Simulation summary

Compound & Symmetry & System & Method & Remark & Height of H above the film's highest atom [Å] & Shortest distance from adsorbed H to Ta [Å] \\
\hline
TaP & I41md & free-standing 0.57 nm thick (001) film, 4 atomic layers, unlike faces with the top one Ta-terminated, with 9 H atoms/nm² adsorbed in an ordered layer on the top face & DFT-r2SCAN & the relaxation wasn't fully converged; magnetic here, unlike the bulk, perhaps spuriously & 1.19 & 2.04 \\